DFT results

With DFT (r2SCAN), we obtain for Sr3Au2Zn9 [Immm] a volume-specific absorption cross-section σ_abs/V of a small sphere in H₂O (400–700 nm) of 19 μm²/μm³ and a volume-specific absorption cross-section σ_abs/V of a small sphere in H₂O (700–1350 nm) of 4.0 μm²/μm³. With DFT (r2SCAN), we obtain for CaNi2Al9 [P6/mmm] a volume-specific absorption cross-section σ_abs/V of a small sphere in H₂O (400–700 nm) of 9.2 μm²/μm³ and a volume-specific absorption cross-section σ_abs/V of a small sphere in H₂O (700–1350 nm) of 3.9 μm²/μm³. With DFT (r2SCAN), we obtain for CmAuAl4Ge2 [R-3m] a volume-specific absorption cross-section σ_abs/V of a small sphere in H₂O (400–700 nm) of 10 μm²/μm³ and a volume-specific absorption cross-section σ_abs/V of a small sphere in H₂O (700–1350 nm) of 5.3 μm²/μm³. Calculations on RhPt2Cu [R-3m] with DFT (r2SCAN) yield a volume-specific absorption cross-section σ_abs/V of a small sphere in H₂O (400–700 nm) of 12 μm²/μm³ and a volume-specific absorption cross-section σ_abs/V of a small sphere in H₂O (700–1350 nm) of 2.0 μm²/μm³. With DFT (r2SCAN), we obtain for Pr2Pt3Si5 [Ibam] a volume-specific absorption cross-section σ_abs/V of a small sphere in H₂O (400–700 nm) of 13 μm²/μm³ and a volume-specific absorption cross-section σ_abs/V of a small sphere in H₂O (700–1350 nm) of 5.6 μm²/μm³. With DFT (r2SCAN), we obtain for Ti6GaGe [P-6m2] a volume-specific absorption cross-section σ_abs/V of a small sphere in H₂O (400–700 nm) of 15 μm²/μm³ and a volume-specific absorption cross-section σ_abs/V of a small sphere in H₂O (700–1350 nm) of 5.0 μm²/μm³. With DFT (r2SCAN), we obtain for La3Ag2In7 [R-3m] a volume-specific absorption cross-section σ_abs/V of a small sphere in H₂O (400–700 nm) of 12 μm²/μm³ and a volume-specific absorption cross-section σ_abs/V of a small sphere in H₂O (700–1350 nm) of 3.7 μm²/μm³. Calculations on Zr4In2N [I41/amd] with DFT (r2SCAN) yield a volume-specific absorption cross-section σ_abs/V of a small sphere in H₂O (400–700 nm) of 13 μm²/μm³ and a volume-specific absorption cross-section σ_abs/V of a small sphere in H₂O (700–1350 nm) of 4.5 μm²/μm³. Calculations on Ba2Mg6PdZn [Fm-3m] with DFT (r2SCAN) yield a volume-specific absorption cross-section σ_abs/V of a small sphere in H₂O (400–700 nm) of 17 μm²/μm³ and a volume-specific absorption cross-section σ_abs/V of a small sphere in H₂O (700–1350 nm) of 5.6 μm²/μm³. With DFT (r2SCAN), we obtain for Sc3HfNi4 [I4/mmm] a volume-specific absorption cross-section σ_abs/V of a small sphere in H₂O (400–700 nm) of 18 μm²/μm³ and a volume-specific absorption cross-section σ_abs/V of a small sphere in H₂O (700–1350 nm) of 10 μm²/μm³. Calculations on ScCu8Ga3 [P3m1] with DFT (r2SCAN) yield a volume-specific absorption cross-section σ_abs/V of a small sphere in H₂O (400–700 nm) of 15 μm²/μm³ and a volume-specific absorption cross-section σ_abs/V of a small sphere in H₂O (700–1350 nm) of 2.4 μm²/μm³. With r2SCAN+rVV10, we obtain for Sr2Au2Sb [C2/m] a volume-specific absorption cross-section σ_abs/V of a small sphere in H₂O (400–700 nm) of 17 μm²/μm³ and a volume-specific absorption cross-section σ_abs/V of a small sphere in H₂O (700–1350 nm) of 5.0 μm²/μm³. With DFT (r2SCAN), we obtain for Nb8In [I4/mmm] a volume-specific absorption cross-section σ_abs/V of a small sphere in H₂O (400–700 nm) of 13 μm²/μm³ and a volume-specific absorption cross-section σ_abs/V of a small sphere in H₂O (700–1350 nm) of 3.4 μm²/μm³. Calculations on ScRh2Sb2 [Pmmn] with DFT (r2SCAN) yield a volume-specific absorption cross-section σ_abs/V of a small sphere in H₂O (400–700 nm) of 15 μm²/μm³ and a volume-specific absorption cross-section σ_abs/V of a small sphere in H₂O (700–1350 nm) of 5.6 μm²/μm³. Calculations on La3YO [Pm-3m] with r2SCAN+rVV10 yield a volume-specific absorption cross-section σ_abs/V of a small sphere in H₂O (400–700 nm) of 19 μm²/μm³ and a volume-specific absorption cross-section σ_abs/V of a small sphere in H₂O (700–1350 nm) of 4.6 μm²/μm³. With DFT (r2SCAN), we obtain for ordered CaNi2As0.5P1.5 [P-4m2] a volume-specific absorption cross-section σ_abs/V of a small sphere in H₂O (400–700 nm) of 26 μm²/μm³ and a volume-specific absorption cross-section σ_abs/V of a small sphere in H₂O (700–1350 nm) of 6.5 μm²/μm³.